Computed values

rev-vdW-DF2 predicts that trisilylamine adsorbed on bare Ta(110) (coverage 0.81 per nm², reacted: split into Si3NH3 (on Ta) and 6 × H (on Ta), 6 Si-H bonds opened) has a shortest interfacial Si-Ta bond, adsorbate Si to substrate Ta of 2.53 Å.
rev-vdW-DF2 predicts that adsorbed SiF3 on Si-terminated TaSi2(10-12) has a nearest-neighbour Si_ads–Ta_surf distance of 2.64 Å and a longest F-Si bond length in the adsorbate of 1.62 Å.
vdW-DF2 gives SiH4 on the clean Ta-terminated (0001) surface of θ-TaN (not dissociated, surface concentration 1.12E14 cm-2) (remark: the surface is metastable, as it has a lower form; at best metastable, as a reacted form is lower in r2SCAN+rVV10) a shortest interfacial Si-Ta bond, adsorbate Si to substrate Ta of 2.62 Å.